Simulation summary

| crystal | theory | remark | distance to the closest Au atom at the transition state for the easiest surface hop [Å] | zTS − z_top(clean) for the lowest-barrier hop [Å] | atoms-in-molecules (AIM) charge at the saddle point of the minimum-barrier hop [e] | absolute value of the Hirshfeld-projected spin moment on the adatom, easiest-hop TS [μ_B] |
|---|---|---|---|---|---|---|
| single W adatom on Au_1ML/W(110) (pseudomorphic) | r2SCAN+rVV10 | a lower site may have been missed; functionals disagree on its spin; the added element's arrangement is assumed | 2.61 | 2.13 | 0.52 | 3.85 |